crystal, case, functional, remark, classical capture barrier from the configuration-coordinate curves (hole capture at charge 0) [eV]
CdTe, "Re atom occupying a Cd lattice site, net spin 4 μB at charge +1 and 5 μB at charge 0, in a metastable form at charge +1", r²SCAN, "from an extrapolated curve; such barriers missed their lab check, and real ones can be far lower", 0.13